Relaxed structures from a DFT study of these cases:
- interstitial C in HfB2 (P6/mmm)
- a neutral B vacancy in HfB2 (P6/mmm)
- C trapped at a vacancy of B in HfB2 (P6/mmm)
- a neutral Hf vacancy in HfB2 (P6/mmm)
- C trapped at a vacancy of Hf in HfB2 (P6/mmm)
- C migration by the interstitial mechanism in HfB2 (P6/mmm)

They can include metastable forms, forms that only their symmetry keeps from distorting, and reference structures, such as a clean host or a free molecule. Many lattices were held, and may come from another functional. Learned potentials proposed many of the starting structures, and made any amorphous part.

A supercell (128 B, 1 C and 63 Hf atoms), relaxed in r2SCAN:
192
Lattice="-6.2663 -10.8536 0 -12.5327 0 0 0 0 -13.9056" pbc="T T T"
Hf -15.686 -10.839 -13.891
Hf -9.381 -10.837 -13.891
Hf -14.106 -8.143 -13.904
Hf -10.96 -8.143 -13.903
Hf -6.268 -5.428 -13.904
Hf -7.846 -2.707 -13.901
Hf -4.688 -2.707 -13.901
Hf -6.267 0.001 -13.902
B -17.254 -9.968 -12.185
B -7.812 -9.968 -12.187
B -14.107 -9.949 -12.165
B -10.959 -9.948 -12.165
B -6.267 -9.071 -12.185
B -15.677 -9.05 -12.158
B -12.534 -9.045 -12.166
B -9.39 -9.049 -12.158
B -15.672 -7.239 -12.169
B -12.533 -7.234 -12.168
B -9.394 -7.239 -12.169
B -6.267 -7.249 -12.164
B -14.101 -6.33 -12.169
B -10.967 -6.33 -12.168
B -7.832 -6.337 -12.168
B -4.703 -6.336 -12.169
B -14.098 -4.513 -12.165
B -10.968 -4.513 -12.164
B -7.834 -4.521 -12.168
B -4.699 -4.521 -12.169
B -12.534 -3.599 -12.155
B -9.406 -3.61 -12.162
B -6.267 -3.617 -12.169
B -3.129 -3.61 -12.162
B -9.412 -1.801 -12.156
B -6.267 -1.807 -12.166
B -3.121 -1.801 -12.157
B -7.84 -0.904 -12.163
B -4.694 -0.903 -12.162
B -12.534 -1.785 -12.113
B -10.969 -0.896 -12.132
B -1.565 -0.895 -12.129
Hf -15.668 -10.852 -10.421
Hf -12.534 -10.853 -10.431
Hf -6.267 -10.851 -10.418
Hf -14.098 -8.138 -10.426
Hf -10.97 -8.138 -10.426
Hf -7.831 -8.141 -10.431
Hf -4.702 -8.143 -10.431
Hf -12.534 -5.426 -10.431
Hf -9.399 -5.429 -10.431
Hf -6.267 -5.425 -10.428
Hf -3.135 -5.429 -10.432
Hf -10.963 -2.713 -10.418
Hf -7.83 -2.714 -10.425
Hf -4.704 -2.714 -10.426
Hf -1.571 -2.712 -10.416
Hf -3.132 0.001 -10.421
B -17.232 -9.948 -8.693
B -14.097 -9.948 -8.689
B -10.968 -9.948 -8.689
B -7.834 -9.948 -8.692
B -15.665 -9.044 -8.689
B -12.534 -9.045 -8.688
B -9.402 -9.044 -8.689
B -6.268 -9.044 -8.691
B -15.666 -7.236 -8.694
B -12.533 -7.237 -8.692
B -9.4 -7.236 -8.694
B -6.267 -7.235 -8.693
B -14.102 -6.332 -8.69
B -10.966 -6.332 -8.69
B -7.833 -6.331 -8.693
B -4.702 -6.332 -8.693
B -14.101 -4.524 -8.69
B -10.965 -4.525 -8.69
B -7.833 -4.522 -8.691
B -4.701 -4.522 -8.692
B -12.533 -3.62 -8.69
B -9.399 -3.619 -8.688
B -6.268 -3.618 -8.692
B -3.135 -3.619 -8.688
B -12.533 -1.809 -8.686
B -9.398 -1.809 -8.69
B -6.267 -1.807 -8.689
B -3.135 -1.809 -8.691
B -10.967 -0.905 -8.687
B -7.832 -0.904 -8.688
B -4.703 -0.904 -8.688
B -1.568 -0.904 -8.688
Hf -14.101 -8.143 -6.952
Hf -10.967 -8.142 -6.952
Hf -7.833 -8.138 -6.954
Hf -4.7 -8.138 -6.954
Hf -12.533 -5.431 -6.955
Hf -9.398 -5.429 -6.955
Hf -6.268 -5.425 -6.953
Hf -3.135 -5.429 -6.955
Hf -10.966 -2.714 -6.954
Hf -7.832 -2.713 -6.952
Hf -4.702 -2.713 -6.952
Hf -1.569 -2.715 -6.955
Hf -9.4 0 -6.952
Hf -3.134 0.001 -6.952
Hf 0 0 -6.954
Hf -6.267 -0.001 -6.95
B -14.102 -9.952 -5.211
B -10.964 -9.952 -5.21
B -17.232 -9.947 -5.217
B -7.833 -9.947 -5.217
B -12.534 -9.05 -5.213
B -15.668 -9.046 -5.212
B -9.4 -9.046 -5.213
B -6.268 -9.042 -5.218
B -15.666 -7.235 -5.217
B -12.533 -7.243 -5.22
B -9.4 -7.235 -5.217
B -6.266 -7.23 -5.215
B -14.103 -6.336 -5.22
B -10.965 -6.336 -5.22
B -7.834 -6.327 -5.216
B -4.701 -6.327 -5.217
B -14.101 -4.529 -5.223
B -10.965 -4.529 -5.223
B -7.832 -4.519 -5.216
B -4.701 -4.519 -5.215
B -12.534 -3.622 -5.225
B -9.395 -3.619 -5.22
B -6.268 -3.614 -5.21
B -3.14 -3.619 -5.221
B -12.533 -1.812 -5.231
B -9.395 -1.809 -5.221
B -6.267 -1.806 -5.21
B -3.138 -1.809 -5.22
B -10.967 -0.907 -5.212
B -7.835 -0.904 -5.209
B -4.7 -0.904 -5.209
B -1.567 -0.907 -5.213
Hf -15.682 -10.848 -3.468
Hf -9.384 -10.848 -3.467
Hf -6.266 -10.838 -3.497
Hf -14.1 -8.144 -3.479
Hf -10.968 -8.144 -3.48
Hf -7.832 -8.133 -3.484
Hf -4.702 -8.134 -3.484
Hf -12.534 -5.44 -3.489
Hf -9.396 -5.431 -3.476
Hf -6.267 -5.417 -3.478
Hf -3.138 -5.431 -3.477
Hf -10.953 -2.734 -3.508
Hf -7.836 -2.707 -3.47
Hf -4.697 -2.708 -3.469
Hf -1.582 -2.736 -3.509
Hf -6.267 -0.001 -3.465
B -12.532 -1.963 -1.938
B -12.534 -3.702 -1.798
B -17.25 -9.905 -1.741
B -14.11 -9.949 -1.735
B -10.956 -9.948 -1.734
B -7.817 -9.904 -1.741
B -15.674 -9.041 -1.746
B -12.534 -9.048 -1.736
B -9.394 -9.04 -1.746
B -6.267 -9.025 -1.733
B -15.67 -7.239 -1.737
B -12.533 -7.241 -1.738
B -9.396 -7.239 -1.738
B -6.267 -7.231 -1.746
B -14.106 -6.342 -1.741
B -10.962 -6.341 -1.742
B -7.832 -6.331 -1.737
B -4.703 -6.331 -1.736
B -14.105 -4.545 -1.747
B -10.961 -4.544 -1.748
B -7.836 -4.518 -1.733
B -4.697 -4.517 -1.733
B -9.413 -3.616 -1.73
B -6.268 -3.613 -1.731
B -3.123 -3.616 -1.731
B -9.446 -1.804 -1.713
B -6.267 -1.807 -1.726
B -3.086 -1.803 -1.713
B -7.859 -0.898 -1.727
B -4.676 -0.898 -1.726
B -11.092 -0.83 -1.632
B -1.451 -0.832 -1.637
C -12.539 -1.042 -0.722
Hf -7.816 -8.167 -0.001
Hf -4.719 -8.168 -0.001
Hf -15.661 -5.423 -0.002
Hf -12.533 -5.427 0
Hf -9.405 -5.425 -0.002
Hf -14.055 -2.681 -0.001
Hf -11.009 -2.681 0.001

A supercell (128 B, 1 C and 63 Hf atoms), relaxed in r2SCAN:
192
Lattice="-6.2663 -10.8536 0 -12.5327 0 0 0 0 -13.9056" pbc="T T T"
Hf -10.956 -8.141 -13.904
Hf -7.838 -8.149 -13.899
Hf -3.097 0.001 -13.904
C -17.682 -10.617 -13.565
B -11.071 -0.845 -12.328
B -17.274 -9.903 -12.177
B -14.077 -9.942 -12.167
B -10.953 -9.946 -12.164
B -7.82 -9.949 -12.177
B -15.638 -9.027 -12.158
B -12.518 -9.041 -12.165
B -9.392 -9.046 -12.157
B -15.659 -7.228 -12.172
B -12.527 -7.23 -12.167
B -9.399 -7.232 -12.163
B -6.276 -7.231 -12.165
B -14.097 -6.324 -12.167
B -10.965 -6.326 -12.165
B -7.836 -6.325 -12.166
B -4.702 -6.336 -12.177
B -14.097 -4.517 -12.169
B -10.969 -4.511 -12.175
B -7.836 -4.515 -12.172
B -4.698 -4.52 -12.17
B -12.539 -3.611 -12.165
B -9.409 -3.603 -12.179
B -6.265 -3.616 -12.17
B -3.13 -3.611 -12.168
B -12.571 -1.811 -12.168
B -9.401 -1.785 -12.195
B -6.256 -1.807 -12.171
B -3.124 -1.801 -12.162
B -7.82 -0.901 -12.173
B -4.688 -0.903 -12.168
B -1.555 -0.895 -12.175
B -6.322 -9.016 -12.134
Hf -15.671 -10.848 -10.452
Hf -12.528 -10.852 -10.429
Hf -9.396 -10.851 -10.424
Hf -6.291 -10.851 -10.408
Hf -14.102 -8.139 -10.434
Hf -10.969 -8.136 -10.426
Hf -7.847 -8.129 -10.412
Hf -4.711 -8.137 -10.443
Hf -12.534 -5.424 -10.429
Hf -9.404 -5.414 -10.434
Hf -6.27 -5.418 -10.427
Hf -3.135 -5.425 -10.431
Hf -10.978 -2.704 -10.447
Hf -7.842 -2.702 -10.439
Hf -4.704 -2.713 -10.427
Hf -1.571 -2.71 -10.424
B -17.235 -9.945 -8.698
B -14.104 -9.947 -8.697
B -10.968 -9.947 -8.688
B -7.836 -9.945 -8.686
B -15.67 -9.044 -8.69
B -12.535 -9.044 -8.692
B -9.405 -9.042 -8.687
B -6.269 -9.04 -8.688
B -15.668 -7.236 -8.694
B -12.533 -7.233 -8.691
B -9.401 -7.23 -8.689
B -6.268 -7.23 -8.688
B -14.102 -6.329 -8.694
B -10.967 -6.326 -8.692
B -7.836 -6.324 -8.689
B -4.703 -6.329 -8.691
B -14.101 -4.522 -8.69
B -10.968 -4.516 -8.697
B -7.837 -4.517 -8.693
B -4.702 -4.521 -8.69
B -12.534 -3.615 -8.696
B -9.404 -3.61 -8.7
B -6.27 -3.615 -8.694
B -3.136 -3.619 -8.689
B -12.536 -1.807 -8.688
B -9.402 -1.804 -8.69
B -6.27 -1.806 -8.691
B -3.137 -1.809 -8.689
B -10.969 -0.901 -8.707
B -7.839 -0.901 -8.698
B -4.703 -0.903 -8.69
B -1.57 -0.904 -8.686
Hf -15.669 -10.852 -6.955
Hf -6.265 -10.852 -6.953
Hf -14.1 -8.14 -6.957
Hf -10.965 -8.139 -6.954
Hf -7.834 -8.139 -6.952
Hf -12.533 -5.426 -6.956
Hf -9.398 -5.424 -6.955
Hf -6.266 -5.426 -6.953
Hf -3.134 -5.428 -6.953
Hf -10.968 -2.711 -6.96
Hf -7.834 -2.71 -6.953
Hf -4.702 -2.715 -6.951
Hf -1.568 -2.713 -6.951
Hf -6.267 0 -6.953
Hf -4.701 -8.143 -6.949
Hf -3.134 0 -6.95
B -17.231 -9.951 -5.179
B -14.1 -9.947 -5.213
B -10.963 -9.95 -5.215
B -7.826 -9.95 -5.207
B -15.661 -9.044 -5.214
B -12.53 -9.046 -5.218
B -9.396 -9.046 -5.214
B -6.267 -9.046 -5.211
B -15.663 -7.241 -5.209
B -12.53 -7.236 -5.216
B -9.396 -7.236 -5.216
B -6.264 -7.243 -5.207
B -14.1 -6.332 -5.219
B -10.963 -6.331 -5.221
B -7.831 -6.334 -5.214
B -4.698 -6.341 -5.205
B -14.1 -4.525 -5.213
B -10.964 -4.525 -5.222
B -7.831 -4.524 -5.215
B -4.699 -4.527 -5.213
B -12.533 -3.621 -5.222
B -9.398 -3.62 -5.221
B -6.266 -3.621 -5.215
B -3.133 -3.621 -5.215
B -12.529 -1.808 -5.209
B -9.402 -1.807 -5.211
B -6.266 -1.808 -5.214
B -3.131 -1.81 -5.212
B -10.965 -0.908 -5.22
B -7.837 -0.902 -5.211
B -4.698 -0.906 -5.215
B -1.562 -0.905 -5.207
Hf -15.658 -10.849 -3.463
Hf -7.826 -8.152 -3.469
Hf -17.223 -8.144 -3.459
Hf -14.09 -8.138 -3.473
Hf -10.963 -8.139 -3.482
Hf -15.663 -5.432 -3.471
Hf -12.532 -5.435 -3.483
Hf -9.395 -5.432 -3.477
Hf -6.262 -5.434 -3.474
Hf -14.097 -2.713 -3.477
Hf -10.97 -2.724 -3.489
Hf -7.831 -2.716 -3.48
Hf -4.699 -2.718 -3.479
Hf -12.531 -0.005 -3.451
Hf -6.257 0 -3.479
Hf -3.125 -0.004 -3.476
B -14.067 -9.935 -1.759
B -12.54 -3.633 -1.752
B -10.994 -0.991 -1.828
B -7.816 -0.906 -1.756
B -7.851 -9.955 -1.714
B -10.952 -9.947 -1.739
B -9.402 -9.051 -1.741
B -6.328 -9.056 -1.726
B -15.592 -9.019 -1.747
B -12.504 -9.045 -1.742
B -6.26 -7.252 -1.728
B -15.652 -7.241 -1.732
B -12.522 -7.234 -1.739
B -9.394 -7.241 -1.74
B -14.09 -6.321 -1.737
B -10.959 -6.334 -1.741
B -7.829 -6.338 -1.734
B -4.697 -6.345 -1.731
B -14.093 -4.523 -1.738
B -10.965 -4.524 -1.743
B -7.83 -4.526 -1.74
B -4.695 -4.527 -1.736
B -9.397 -3.62 -1.744
B -6.262 -3.622 -1.74
B -3.128 -3.617 -1.739
B -12.54 -1.841 -1.73
B -9.404 -1.805 -1.743
B -6.254 -1.812 -1.743
B -3.122 -1.807 -1.743
B -4.686 -0.906 -1.74
B -1.556 -0.904 -1.712
B -17.83 -10.336 -1.13
Hf -12.517 -10.852 -0.006
Hf -15.559 -10.843 -0.028
Hf -17.233 -8.175 -0.003
Hf -14.085 -8.134 -0.006
Hf -15.663 -5.432 -0.002
Hf -12.529 -5.422 -0.002
Hf -9.399 -5.423 -0.001
Hf -6.266 -5.43 -0.002
Hf -14.084 -2.689 -0.002
Hf -10.98 -2.716 -0.02
Hf -7.826 -2.714 -0.006
Hf -4.69 -2.711 -0.001

A supercell (128 B, 1 C and 63 Hf atoms), relaxed in r2SCAN:
192
Lattice="-6.2663 -10.8536 0 -12.5327 0 0 0 0 -13.9056" pbc="T T T"
Hf -7.829 -8.175 -13.903
Hf -1.569 -2.684 -13.896
Hf -3.096 -0.005 -13.899
B -17.273 -9.972 -12.259
B -11.004 -0.88 -12.254
B -7.821 -9.963 -12.178
B -14.07 -9.945 -12.15
B -10.952 -9.949 -12.161
B -15.655 -9.053 -12.175
B -9.391 -9.052 -12.159
B -6.295 -9.065 -12.173
B -12.517 -9.042 -12.165
B -6.27 -7.25 -12.172
B -15.667 -7.242 -12.176
B -12.527 -7.231 -12.168
B -9.396 -7.239 -12.168
B -14.098 -6.33 -12.169
B -10.965 -6.327 -12.171
B -7.833 -6.339 -12.171
B -4.702 -6.343 -12.176
B -14.098 -4.516 -12.168
B -10.968 -4.509 -12.177
B -7.832 -4.523 -12.172
B -4.698 -4.526 -12.171
B -12.539 -3.603 -12.169
B -9.403 -3.611 -12.178
B -6.262 -3.621 -12.168
B -3.13 -3.615 -12.163
B -12.564 -1.787 -12.172
B -9.387 -1.8 -12.175
B -6.25 -1.812 -12.165
B -3.123 -1.803 -12.153
B -7.805 -0.909 -12.151
B -4.685 -0.904 -12.162
B -1.558 -0.894 -12.167
Hf -14.102 -8.142 -10.434
Hf -10.967 -8.138 -10.427
Hf -7.836 -8.141 -10.425
Hf -4.707 -8.147 -10.447
Hf -12.534 -5.424 -10.431
Hf -9.401 -5.423 -10.435
Hf -6.267 -5.429 -10.43
Hf -3.135 -5.431 -10.434
Hf -10.973 -2.706 -10.448
Hf -7.838 -2.711 -10.435
Hf -4.701 -2.717 -10.426
Hf -1.57 -2.712 -10.422
Hf -9.402 0 -10.449
Hf -6.258 0 -10.424
Hf -3.126 0.001 -10.423
Hf -0.009 0 -10.42
B -14.102 -9.95 -8.694
B -17.232 -9.949 -8.701
B -10.967 -9.948 -8.688
B -7.832 -9.948 -8.689
B -15.668 -9.047 -8.69
B -12.535 -9.045 -8.691
B -9.401 -9.043 -8.689
B -6.268 -9.045 -8.69
B -15.668 -7.239 -8.696
B -12.533 -7.234 -8.692
B -9.399 -7.232 -8.69
B -6.266 -7.237 -8.694
B -14.101 -6.332 -8.692
B -10.967 -6.327 -8.691
B -7.835 -6.33 -8.691
B -4.702 -6.335 -8.694
B -14.1 -4.524 -8.692
B -10.967 -4.518 -8.695
B -7.835 -4.521 -8.692
B -4.701 -4.526 -8.692
B -12.533 -3.617 -8.692
B -9.403 -3.615 -8.695
B -6.268 -3.62 -8.692
B -3.134 -3.621 -8.69
B -12.533 -1.809 -8.691
B -9.401 -1.807 -8.692
B -6.269 -1.809 -8.69
B -3.135 -1.81 -8.689
B -10.966 -0.904 -8.7
B -7.837 -0.904 -8.694
B -4.701 -0.905 -8.689
B -1.567 -0.905 -8.688
Hf -14.102 -8.142 -6.952
Hf -10.967 -8.137 -6.952
Hf -7.834 -8.138 -6.952
Hf -4.702 -8.141 -6.952
Hf -12.533 -5.426 -6.952
Hf -9.401 -5.424 -6.951
Hf -6.268 -5.427 -6.951
Hf -3.134 -5.43 -6.952
Hf -10.967 -2.712 -6.952
Hf -7.835 -2.713 -6.951
Hf -4.702 -2.716 -6.952
Hf -1.568 -2.715 -6.954
Hf -12.531 -0.001 -6.953
Hf -9.402 0 -6.952
Hf -6.267 0 -6.952
Hf -3.135 0.001 -6.954
B -14.102 -9.95 -5.21
B -17.231 -9.949 -5.206
B -10.967 -9.947 -5.218
B -7.832 -9.95 -5.223
B -15.668 -9.047 -5.212
B -12.535 -9.044 -5.213
B -9.401 -9.045 -5.215
B -6.267 -9.046 -5.215
B -15.668 -7.239 -5.208
B -12.533 -7.234 -5.212
B -9.398 -7.234 -5.213
B -6.266 -7.238 -5.21
B -14.101 -6.333 -5.212
B -10.967 -6.327 -5.211
B -7.835 -6.332 -5.21
B -4.702 -6.336 -5.209
B -14.1 -4.525 -5.215
B -10.968 -4.517 -5.208
B -7.835 -4.522 -5.208
B -4.7 -4.526 -5.212
B -12.535 -3.616 -5.212
B -9.404 -3.614 -5.206
B -6.268 -3.62 -5.211
B -3.133 -3.621 -5.216
B -12.534 -1.808 -5.221
B -9.402 -1.807 -5.211
B -6.268 -1.809 -5.213
B -3.134 -1.81 -5.222
B -10.967 -0.903 -5.205
B -7.837 -0.904 -5.21
B -4.7 -0.905 -5.217
B -1.568 -0.905 -5.223
Hf -7.835 -8.151 -3.479
Hf -4.707 -8.15 -3.458
Hf -14.102 -8.142 -3.47
Hf -10.965 -8.141 -3.478
Hf -15.666 -5.429 -3.471
Hf -12.536 -5.421 -3.474
Hf -9.402 -5.424 -3.468
Hf -6.266 -5.431 -3.473
Hf -10.983 -2.699 -3.455
Hf -7.838 -2.71 -3.469
Hf -4.694 -2.713 -3.48
Hf -1.571 -2.712 -3.49
Hf -9.403 0 -3.456
Hf -6.254 0.001 -3.481
Hf -3.124 -0.001 -3.489
Hf -0.012 -0.001 -3.49
B -14.069 -9.945 -1.756
B -7.804 -0.908 -1.755
B -10.949 -9.951 -1.741
B -7.81 -10.018 -1.712
B -15.653 -9.053 -1.732
B -9.386 -9.074 -1.742
B -6.295 -9.087 -1.722
B -12.515 -9.042 -1.74
B -6.274 -7.261 -1.732
B -15.666 -7.242 -1.729
B -12.526 -7.231 -1.737
B -9.389 -7.247 -1.737
B -14.098 -6.329 -1.736
B -10.966 -6.328 -1.734
B -7.832 -6.342 -1.734
B -4.701 -6.346 -1.729
B -14.099 -4.513 -1.734
B -10.973 -4.5 -1.728
B -7.832 -4.524 -1.735
B -4.695 -4.52 -1.736
B -12.556 -3.587 -1.732
B -9.405 -3.609 -1.728
B -6.26 -3.621 -1.738
B -3.117 -3.607 -1.739
B -9.395 -1.8 -1.731
B -6.242 -1.812 -1.742
B -3.091 -1.786 -1.748
B -12.61 -1.748 -1.719
B -4.67 -0.898 -1.741
C -1.565 -0.9 -1.724
B -17.267 -9.97 -1.647
B -11.026 -0.871 -1.641
Hf -15.511 -10.852 -0.001
B -17.688 -10.848 0
Hf -17.248 -8.185 0.001
Hf -14.086 -8.135 0
Hf -10.953 -8.145 0.001
Hf -15.664 -5.427 0
Hf -12.536 -5.418 0.001
Hf -9.399 -5.425 -0.001
Hf -6.266 -5.434 -0.001
Hf -10.993 -2.659 0.001
Hf -7.82 -2.718 -0.002
Hf -4.682 -2.708 0.001
Hf -6.249 0 0.001
